Compound & Space group & System & Theory & Result \\
\hline
BGa$_{3}$N$_{3}$P & P3m1 & (11$\bar{2}$0) surface, t$_{film}$ = 4.8 Å & HISS & CBM depth below vacuum 3.64 eV \\
CHfSZr & R3m & (11$\bar{2}$0) surface, t$_{film}$ = 10.1 Å & hybrid DFT (HSE06) & theoretical energy gap 0.00 eV \\